First-principles data

Formula & Case & Theory & Remark & Log10 of an upper bound on the high-pressure rate constant in s⁻¹ (200 °C) & Log10 of an upper bound on the high-pressure rate constant in s⁻¹ (300 °C) & Log10 of an upper bound on the high-pressure rate constant in s⁻¹ (400 °C) \\
\hline
gas-phase reaction SnCl3(OPh) → SnCl3 + OPh & - & a collision-limit estimate on CCSD(T)//PBE0-D3(BJ) & not checked against measurements & -7.5 & -2.8 & 0.4 \\
gas-phase reaction AsBr3 → AsBr2 + Br & - & a collision-limit estimate on PBE0-D3(BJ) & not checked against measurements & -10.4 & -5.6 & -2.3 \\
the gas-phase reaction NbCl4(NMe2) → NbCl4 + NMe2 & - & a collision-limit estimate on CCSD(T)//PBE0-D3(BJ) & not checked against measurements & -8.6 & -3.7 & -0.4 \\
gas-phase reaction Mo(C2Me2)(CO)5 → Mo(C2Me2)(CO)4 + CO & C2Me2: 2-butyne & a collision-limit estimate on CCSD(T)//PBE0-D3(BJ) & not checked against measurements & 7.6 & 9.3 & 10.5 \\
gas-phase reaction SnH2I2 → SnHI2 + H & - & a collision-limit estimate on ωB97M-V//PBE0-D3(BJ) & not checked against measurements & -14.7 & -9.2 & -5.3 \\
the gas-phase reaction ScFCl2 → ScCl2 + F & - & a collision-limit estimate on ωB97M-V//PBE0-D3(BJ) & not checked against measurements & -54.1 & -41.7 & -33.1 \\
gas-phase reaction YCp2(SH) → YCp2 + SH & - & a collision-limit estimate on CCSD(T)//PBE0-D3(BJ) & not checked against measurements; the program warned about an electronic state & -28.4 & -20.4 & -14.8 \\
gas-phase reaction InCl(OiPr)2 → In(OiPr)2 + Cl & - & a collision-limit estimate on CCSD(T)//PBE0-D3(BJ) & not checked against measurements & -24.0 & -16.8 & -11.8 \\
the gas-phase reaction La(NEt2)3 → La(NEt2)2 + NEt2 & - & a collision-limit estimate on ωB97M(2)//PBE0-D3(BJ) & not checked against measurements & -16.6 & -10.1 & -5.6 \\
the gas-phase reaction Al(SiH3)Cl2 → AlCl2 + SiH3 & - & a collision-limit estimate on ωB97M-V//PBE0-D3(BJ) & not checked against measurements & -14.7 & -9.0 & -5.0 \\
gas-phase reaction [ZnH2]2 → 2 ZnH2 & - & a collision-limit estimate on ωB97M(2)//PBE0-D3(BJ) & not checked against measurements & 9.6 & 10.6 & 11.3 \\
gas-phase reaction Nb(NtBu)Et3 → Nb(NtBu)Et2 + Et & - & a collision-limit estimate on r²SCAN-D4//PBE0-D3(BJ) & not checked against measurements & -8.3 & -3.4 & 0.0 \\
gas-phase reaction AlMe2Cl(thf) → AlMe2Cl + THF & thf: tetrahydrofuran & a collision-limit estimate on CCSD(T)//PBE0-D3(BJ) & not checked against measurements & 6.1 & 8.3 & 9.8 \\
the gas-phase reaction SnH2(NMe2)2 → SnH2(NMe2) + NMe2 & - & a collision-limit estimate on ωB97M-V//PBE0-D3(BJ) & not checked against measurements & -6.7 & -2.1 & 1.2 \\
the gas-phase reaction Rh(allyl)(cod) → Rh(allyl) + cod & cod: 1,5-cyclooctadiene & a collision-limit estimate on r²SCAN-D4//PBE0-D3(BJ) & not checked against measurements & -14.8 & -8.8 & -4.6 \\
gas-phase reaction IrCp(C4H6) → IrCp + butadiene & C4H6: butadiene & a collision-limit estimate on CCSD(T)//PBE0-D3(BJ) & not checked against measurements & -30.4 & -21.5 & -15.2 \\
gas-phase reaction AlBr3(C2H4) → AlBr3 + C2H4 & - & a collision-limit estimate on r²SCAN-D4//PBE0-D3(BJ) & not checked against measurements & 11.4 & 12.4 & 13.1 \\
gas-phase reaction Bi(vinyl)Cl2 → BiCl2 + vinyl & - & a collision-limit estimate on ωB97M(2)//PBE0-D3(BJ) & not checked against measurements & -7.9 & -3.3 & 0.0 \\
gas-phase reaction GaEt2 → GaEt + Et & - & a collision-limit estimate on ωB97M-V//PBE0-D3(BJ) & not checked against measurements & 6.1 & 8.4 & 10.1 \\
gas-phase reaction IrCp(CO)(py) → IrCp(py) + CO & py: pyridine & a collision-limit estimate on PBE0-D3(BJ) & not checked against measurements & 1.8 & 4.4 & 6.3 \\
the gas-phase reaction [Zn(OiPr)2]2 → 2 Zn(OiPr)2 & - & a collision-limit estimate on ωB97M(2)//PBE0-D3(BJ) & not checked against measurements & 0.4 & 3.8 & 6.3 \\
gas-phase reaction InCl2(OSiMe3) → InCl2 + OSiMe3 & - & a collision-limit estimate on ωB97M(2)//PBE0-D3(BJ) & not checked against measurements & -21.2 & -14.0 & -9.0 \\
gas-phase reaction Si(CH2Ph)(OMe)3 → Si(OMe)3 + CH2Ph & - & a collision-limit estimate on r²SCAN-D4//PBE0-D3(BJ) & not checked against measurements & -14.9 & -8.8 & -4.5 \\
gas-phase reaction Si(tBu)4 → Si(tBu)3 + tBu & - & a collision-limit estimate on ωB97M-V//PBE0-D3(BJ) & not checked against measurements & -10.4 & -4.7 & -0.7 \\
gas-phase reaction AsH2(NCO) → AsH2 + NCO & - & a collision-limit estimate on r²SCAN-D4//PBE0-D3(BJ) & not checked against measurements & -15.1 & -9.3 & -5.3 \\
gas-phase reaction MoCpH(CO)3 → MoCp(CO)3 + H & - & a collision-limit estimate on r²SCAN-D4//PBE0-D3(BJ) & not checked against measurements & -14.0 & -8.7 & -5.0 \\
the gas-phase reaction Zr(NMe2)2(OH)2 → Zr(NMe2)2(OH) + OH & - & a collision-limit estimate on ωB97M(2)//PBE0-D3(BJ) & not checked against measurements & -40.7 & -30.6 & -23.6 \\
gas-phase reaction MoCpEt(CO)3 → MoCp(CO)3 + Et & - & a collision-limit estimate on ωB97M(2)//PBE0-D3(BJ) & not checked against measurements & -0.4 & 3.2 & 5.7 \\
gas-phase reaction ReBr3 → ReBr2 + Br & - & a collision-limit estimate on CCSD(T)//PBE0-D3(BJ) & not checked against measurements & -12.3 & -7.5 & -4.1 \\
gas-phase reaction Ir(hfac)(C2H4)2 → Ir(hfac)(C2H4) + C2H4 & hfac: hexafluoroacetylacetonato & a collision-limit estimate on ωB97M(2)//PBE0-D3(BJ) & not checked against measurements & -7.8 & -3.0 & 0.3 \\
gas-phase reaction Pt(PMe3)4 → Pt(PMe3)3 + PMe3 & - & a collision-limit estimate on ωB97M-V//PBE0-D3(BJ) & not checked against measurements & 9.2 & 11.2 & 12.6 \\
gas-phase reaction MoF4 → MoF3 + F & - & a collision-limit estimate on CCSD(T)//PBE0-D3(BJ) & not checked against measurements & -30.2 & -22.0 & -16.2 \\